Computed values

H-decorated O vacancy near the interface of amorphous Al₂O₃ on amorphous SiO₂, 1.2 Å into the amorphous Al2O3 from interface 1 by HISS (remark: one site in one model; shallow levels aren't counted; the passivant doesn't stay bonded at the defect; includes a wider rearrangement of the stack) -> stable charge state q at EF = EV (amorphous Al₂O₃) 3 e, equilibrium defect charge in the n-type limit, EF = EC of amorphous Al₂O₃ -1 e